Calculated properties

compound; case; theory; result
pristine TiN(100) after an uptake of 8.4 Cl atoms nm⁻²; recoil ejection of Cl from the surface, T = 0 K, cell area A = 0.71 nm², E_recoil = 3.678 eV, outward and ⊥ surface, outermost Cl bound to 1 surface Ti, single trajectory; r²SCAN molecular dynamics; "chlorine height increase Δh at 13.73 fs 0.58 angstrom; chlorine height increase Δh at 26.57 fs 1.02 angstrom; chlorine height increase Δh at 46.21 fs 1.54 angstrom; chlorine height increase Δh at 71.48 fs 2.04 angstrom"
initially clean asymmetric-dimer Si(100)-p(2×2) with Cl added to a coverage of 6.8 × 10¹⁴ atoms/cm²; recoil ejection of Cl from the surface, T = 0 K, cell area A = 1.18 nm², E_recoil = 5.109 eV, outward and ⊥ surface, outermost Cl bound to 1 surface Si, single trajectory; r²SCAN molecular dynamics; "chlorine height increase Δh at 10.13 fs 0.51 angstrom; chlorine height increase Δh at 22.52 fs 1.04 angstrom; chlorine height increase Δh at 38.03 fs 1.57 angstrom; chlorine height increase Δh at 58.63 fs 2.08 angstrom; chlorine height increase Δh at 82.47 fs 2.53 angstrom"
(100)-oriented Si0.5Ge0.5 (2×1 surface reconstruction, termination of 1 Cl/dimer atom); recoil ejection of Cl from the surface, 5.278 eV Cl recoil perpendicular to and away from the surface, site 0.11 Å below the outermost atom, 1 Cl–Si surface bond, cell area 1.22 nm², 0 K, one run; r²SCAN molecular dynamics; "chlorine height increase Δh at 10.02 fs 0.52 angstrom; chlorine height increase Δh at 22.23 fs 1.05 angstrom; chlorine height increase Δh at 37.58 fs 1.57 angstrom; chlorine height increase Δh at 58.19 fs 2.08 angstrom; chlorine height increase Δh at 82.04 fs 2.52 angstrom"